crystal; symmetry; case; method; remark; result
Na4Zn3Ni9O16 (sodium zinc nickel oxide); P-1; -; r2SCAN meta-GGA; -; volume 9 Å³ per atom
Ba2Cu2HfSe5; C2/m; -; r2SCAN+rVV10; -; heat of formation -1.5 eV per atom
Mg2CdAs2 (magnesium cadmium arsenide); P-3m1; -; r2SCAN+rVV10; -; electron effective mass m* 0.21 m0
BeSi2As2; I4_1/amd; -; PBEsol, Reuss's bound at 300 K; -; Reuss lower bound on the bulk modulus at T = 300 K from GGA-PBEsol 83 GPa
MgGa4N4 (magnesium gallium nitride); R-3m; -; HSE06 hybrid DFT; -; heat of formation -0.5 eV per atom
Y2Zr3O9 (yttrium zirconium oxide); P1; -; HSE06 hybrid DFT; -; calculated band-gap energy 5.7 eV
Nb2Co2GaSb (niobium cobalt gallium antimonide); P-4m2; -; r2SCAN meta-GGA; -; "elastic shear modulus 94 GPa; E 240 GPa"
Ca3La2Ge3 (calcium lanthanum germanide); P6_3/mcm; -; r2SCAN meta-GGA; -; volume 30 Å³ per atom
Sm2O2Te; I4/mmm; -; self-consistent phonons (a learned potential corrected by PBEsol, on DFT's structure as the potential relaxed it when warm); -; "vibrational free energy at 1200 K (SCPH, PBEsol-corrected ML potential) -473.3 meV/atom; V(1200 K) from SCPH with a PBEsol-corrected MLIP 20.69 Å³ per atom; anharmonicity measure σ^A at 1200 K (SCPH, structure relaxed with a PBEsol-corrected MLIP) 0.40"
Ta2BSe2; P-3m1; -; DFT (PBE); -; volume 20 Å³ per atom
Ti2TaC3 (titanium tantalum carbide); P-3m1; -; r2SCAN meta-GGA; -; "theoretical density 8.25 g/cm³; cohesive energy 7.62 eV per atom; DOS at the Fermi level 0.234 per eV per atom"
LiP4 (lithium phosphide); C2/m; temperature: 300; Boltzmann equation in PET-MAD, on a structure that the potential relaxed and DFT didn't; -; "direction-averaged lattice thermal conductivity at 300 K from the phonon BTE with a machine-learning interatomic potential 8.93 W/(m·K); lattice thermal conductivity along the most conductive direction at 300 K from the Boltzmann transport equation with a machine-learned potential 19.50 W/(m·K); lowest directional lattice thermal conductivity at 300 K from the Boltzmann transport equation with a machine-learning interatomic potential 2.25 W/(m·K); max/min LTC anisotropy at 300 K (MLIP-BTE) 8.65; average lattice thermal conductivity without isotope scattering at 300 K from the Boltzmann transport equation with a machine-learned interatomic potential 8.97 W/(m·K); MLIP-predicted mean relative line width of the phonon modes at 300 K from the Peierls-Boltzmann equation 1.9 %"
antimony phosphate; P2_1/m; -; r2SCAN with independent particles and G0W0's gap, where absorption reaches 1 per μm; by direct transitions alone, 0.42 eV above the indirect gap; photon energy at α = 1 × 10⁴ cm⁻¹ 7.08 eV
Ca-Lu-Pd compound CaLuPd2; P4/mmm; -; r2SCAN, from the optical spectrum; -; intraband plasma frequency 5.82 eV
CsCaSbTe3; Cmcm; element: Cs; a learned potential, harmonic, on a structure that the potential relaxed and DFT didn't; -; "lowest zone-center optical phonon frequency (MLIP, imaginary shown as negative) 19 cm-1; highest Γ-point phonon frequency without LO-TO splitting (machine-learning potential) 223 cm-1; lowest phonon frequency at cell-doubling wavevectors from a machine-learning potential (negative if imaginary) -19 cm-1; largest imaginary phonon frequency from a machine-learning potential (given as negative, 0 if none) -19 cm-1; highest phonon frequency from a machine-learned interatomic potential 230 cm-1"
zinc tetracyanonickelate; P4_2/mmc; -; HSE06 hybrid DFT; -; calculated minimum direct energy gap 5.41 eV